Computed values

We ran rVV10 on Sn₃Ge₅S₃Te₅ (space group Pm, #6) and found that its K0 is 28 GPa.

We ran PET-OMat-S+D3(BJ) (machine-learned potential) on GaAlMgSe₂Te₂ (space group C2, #5) and found that its K0 is 33 GPa.

We ran PBEsol on Hf2Ti4PdSb (space group Pm) and found that its K0 is 133 GPa.

We ran r2SCAN on PtTi₂SiGe (space group Pmc2₁, #26) and found that its K0 is 169 GPa.

When the lithium barium bismuth iodide LiBaBiI₆ (space group P312, #149) is calculated with SevenNet-l3i5 (machine-learned potential), the K0 is 13 GPa.

When AlGa₃PSb₃ (space group P3m1, #156) is calculated with PBEsol, the K0 is 58 GPa.

We ran rVV10 on VSCl (space group C2/m) and found that its K0 is 40 GPa.

We ran PBEsol on In₂Sn₇ intermetallic (space group P3̄1m, #162) and found that its K0 is 52 GPa.

We ran PET-MAD-S 1.6 (machine-learned potential) on the lanthanum tin germanide La₂SnGe₂ (space group P4/mbm, #127) and found that its K0 is 55 GPa.

When Rb₂GeClI₂Br (space group Immm, #71) is calculated with PET-MAD-S 1.6 (machine-learned potential), the K0 is 17 GPa.

We ran MACE-MPA-0 (machine-learned potential) on K2BeGeCl6 (space group R3) (remark: doubtful: it relaxed to a cell whose proportions differ from the given one's by over 8%) and found that its K0 is 9 GPa.

We ran PBEsol on CoPtCu intermetallic (space group I4mm, #107) and found that its K0 is 218 GPa.

When NiCu₃Ru₅ intermetallic (space group Imm2, #44) is calculated with PET-OMat-S (machine-learned potential), the K0 is 217 GPa.

We ran HSE06 on Ni₄In₃Bi₃ intermetallic (space group Pm, #6) and found that its K0 is 74 GPa.

We ran PBEsol on Mg2ZnCdS4 (space group Cm) and found that its K0 is 63 GPa.

We ran r2SCAN on Sc2FeRuCo4C2 (space group I4/mmm) and found that its K0 is 200 GPa.

When the barium rhodium gold nitride Ba₂RhAuN (space group P4/mmm, #123) is calculated with r2SCAN, the K0 is 65 GPa.

When the potassium sodium chromium oxide KNa₂CrO₄ (space group I4̄2m, #121) is calculated with PET-OMat-S (machine-learned potential), the K0 is 40 GPa.

We ran SevenNet-0 (machine-learned potential) on the scandium indium oxide Sc₄In₂O (space group I4/mmm, #139) (remark: doubtful: it relaxed to a cell whose proportions differ from the given one's by over 8%) and found that its K0 is 78 GPa.

We ran SevenNet-l3i5 (machine-learned potential) on Zn₄Se₂STe (space group I4̄2m, #121) and found that its K0 is 58 GPa.

When Al₄P₃N (space group Pm3̄m, #221) is calculated with PET-OMAD-S (machine-learned potential), the K0 is 137 GPa.

When CaSrSCl₂ (space group P2/m, #10) is calculated with r²SCAN+D3(BJ), the K0 is 23 GPa.

We ran MACE-MPA-0 (machine-learned potential) on Sc₃SbSe₂ (space group C2/c, #15) and found that its K0 is 67 GPa.

When W3S4Te2 (space group Cm) is calculated with rVV10, the K0 is 52 GPa.